SevenNet-l3i5 (machine-learned potential) run on VMn in Pm-3m finished: aggregate compressional wave velocity VP = 6.364 km s⁻¹, isotropic aggregate VS = 2.572 km s⁻¹, θD^el = 379.9 K
AM05 run on cubic perovskite barium ruthenate in Pm-3m (remark: doubtful) finished: aggregate compressional wave velocity VP = 6.298 km s⁻¹, isotropic aggregate VS = 3.498 km s⁻¹, θD^el = 497.4 K
GGA-PBEsol run on ScN in Fm-3m, on the lattice of InN finished: aggregate compressional wave velocity VP = 8.484 km s⁻¹, isotropic aggregate VS = 5.446 km s⁻¹, θD^el = 765.8 K; vs observed: unstrained ScN (Fm-3m): Debye temperature 721 K
PET-OMAD-S (machine-learned potential) run on ordered Al0.25In0.75N in Pm-3m finished: aggregate compressional wave velocity VP = 6.707 km s⁻¹, isotropic aggregate VS = 3.870 km s⁻¹, θD^el = 563.6 K